N12 gives chalcopyrite zinc germanium nitride (under biaxial strain of +1% in the (001) plane) an energy relative to the unstrained cell of 1.527 meV/atom and a mean in-plane stress, positive in tension of 2.275 GPa.
PET-MAD-S 1.6 (machine-learned potential) predicts that Tl2SCl6 (Immm) has a shear modulus (Hill average) of 9.40 GPa, a Young's modulus (Hill average) of 24.29 GPa, a Poisson's ratio (Hill average) of 0.292, a longitudinal speed of sound in a polycrystal of 2.627 km/s, a transverse speed of sound in a polycrystal of 1.423 km/s and an elastic Debye temperature of 159.6 K.